First-principles data

MoSSe3Ta [P3m1], Sb atom occupying a S lattice site, 1 of 4 replaced
functional: optB88-vdW
density of states within about 0.4 eV of the Fermi level: 0.382 states/eV per atom

PbSeSnTe [R3m], (11-20) surface, 4.4 Å thick film
functional: DFT-PBEsol
ionization potential: 4.7 eV

ruthenium diboride (RuB2) [Pmmn], Mn atom occupying a Ru lattice site, 1 of 8 replaced
functional: DFT (r2SCAN)
lattice constant a: 2.863 Å
lattice constant b: 4.608 Å
lattice constant c: 4.011 Å
mean distance from the doped site to its 8 nearest neighbours: 2.129 Å
change in volume per atom: -1.787 %

NaCl-type thallium iodide, (110) surface, 10.1 Å thick film
functional: DFT-PBE
mean distance to the nearest neighbour: 3.366 Å
distance between the film's outermost nuclei: 7.352 Å
shortest distance between two atoms: 3.354 Å

α-quartz silica, (0001) surface, 7.3 Å thick film
functional: SevenNet-l3i5 (machine-learned potential)
surface energy: 2.2 J/m2
experiment: SiO2 (quartz, P3121): mean surface energy 0.78 J/m² (powder)

1T-platinum disulfide, 2D sheet, 4L
functional: rev-vdW-DF2
electron affinity: 5.1 eV

Ti4MoN5 [C2/m], C substituting for N (next to 2 Mo and 4 Ti), 1 in 15
functional: DFT (r2SCAN)
density of states within about 0.4 eV of the Fermi level: 0.377 states/eV per atom

CuZnS2 (copper zinc sulfide) [P3m1]
functional: PET-OMat-S (machine-learned potential)
formation energy: -0.5 eV/atom

Ta2NbC3 (tantalum niobium carbide) [P-3m1], (10-10) surface, 8.2 Å thick film
functional: SevenNet-0 (machine-learned potential)
surface energy: 3.1 J/m2

PbZrSn2O8 (lead zirconium tin oxide) [Cmm2]
functional: SevenNet-0+D3(BJ) (machine-learned potential)
formation energy: -2.0 eV/atom

TiCrCl6 (titanium chromium chloride), 2D sheet
functional: DFT (LDA)
largest spin moment on one atom: 3.287 μB

CdZnS2 (cadmium zinc sulfide) [R3m], (11-20) surface, 4.0 Å thick film
functional: HSE06@PBE
calculated smallest direct gap: 3.399 eV

GaAlTe2 (gallium aluminum telluride) [P3m1], 2D sheet, 2L
functional: HSE06@PBE
calculated band gap: 2.0 eV

zincblende indium antimonide, neutral In self-interstitial, 32-atom supercell, In-rich conditions
functional: DFT-PBE
remark: doubtful
formation energy: 1.1 eV

SnZnSe2 (tin zinc selenide) [R3m], 2D sheet, 1-layer-thick film
functional: r2SCAN+D3(BJ)
hole mass (harmonic mean over directions): 0.253 m_e

CMoNNb [R3m]
functional: optB88-vdW
density of states within about 0.4 eV of the Fermi level: 0.429 states/eV per atom

HfPtSi2 (hafnium platinum silicide) [Pmn21], (010) surface, 5.7 Å thick film
functional: DFT (r2SCAN)
work function: 4.5 eV

CGeO8Si2 [P3]
functional: DFT-PBE
hole mass (harmonic mean over directions): 2.002 m_e
highest zone-centre vibration of the computed cell: 1246 cm⁻¹

Si3C2Ge [I-4m2], (100) surface, 8.2 Å film
functional: MACE-MPA-0 (machine-learned potential)
surface energy: 1.5 J/m2

Sc6AlInN8 (scandium aluminum indium nitride) [Cm]
functional: DFT-PBEsol
electron effective mass: 0.34 m_e

GeSi3O8 [C2], Ga substituting for Si (site 2 of 2), 1 in 6
functional: DFT-PBE
lattice constant a: 7.310 Å
lattice constant b: 7.282 Å
lattice constant c: 7.114 Å
mean distance from the doped site to its 4 nearest neighbours: 1.832 Å
change in volume per atom: 2.689 %

Hf3O (hafnium oxide) [R-3c], Se atom occupying an O lattice site, 1 of 8 replaced
functional: DFT (r2SCAN)
substitution energy: 5.5 eV

In2Ga3AlN6 (indium gallium aluminum nitride) [P1]
functional: PBEsol+D3
calculated widest gap near the Fermi level: 0.995 eV
calculated gap between filled and empty levels: 0.995 eV

BaN8OSi6 [Imm2], neutral Si monovacancy (next to 4 N), 32-site supercell
functional: DFT (r2SCAN)
mean outward shift of the defect site's first shell of neighbours: 0.151 Å
largest shift of a host atom: 0.436 Å

Ca2SrPBi [P4/mmm], (110) surface, 6.1 Å film
functional: DFT-PBE
ionization potential: 3.8 eV

SnGe2Si3N8 [Pm], Bi substituting for Si (site 1 of 3), 1 in 6
functional: DFT (r2SCAN)
remark: doubtful
net spin moment of the cell: 0.500 μB
largest spin moment on one atom: 0.093 μB

NiGa2Se4 (nickel gallium selenide) [I-42m], (101) surface, 4.9 Å thick film
functional: DFT-PBE
largest spin moment on one atom: 1.031 μB

TiSnS4 (titanium tin sulfide) [Imma]
functional: DFT (LDA)
remark: doubtful: it includes the strain energy of another functional's geometry
formation energy: -0.9 eV/atom

Zr3SnO8 [I-42m]
functional: PBE0
calculated band gap: 6.3 eV

rhodium(III) sulfide (Rh2S3) [R-3c]
functional: DFT-PBE
formation energy: -0.5 eV/atom
experiment: Rh2S3 (Pbcn): formation enthalpy -262.8 kJ/mol (298 K)

wurtzite zinc telluride, (11-20) surface, 4.4 Å thick film
functional: DFT (LDA)
ionization potential: 5.8 eV
experiment: ZnTe (phase not stated): ionisation energy 5.76 eV (photothreshold)

BiS3Sb [Cm], 2D sheet, 3L
functional: PBE+D3(BJ)
cleavage energy: 0.3 J/m2